DFT results

Q: What does vdW-DF2 give for CO adsorbed on bare TaC(100) (coverage 0.78 per nm², intact)?
A: The shortest interfacial C-Ta bond, adsorbate C to substrate Ta is 2.20 Å.

Task: estimate the rev-vdW-DF2 result for CH$_4$* on Al$_3$Ta(110) (Al-terminated) with 17.9 Ta per nm² pre-adsorbed (slab area 1.4 × 10⁻¹⁴ cm² per cell).
Answer: nearest-neighbour C_ads–Ta_surf distance 2.77 Å and longest carbon-hydrogen bond length in the adsorbate 1.11 Å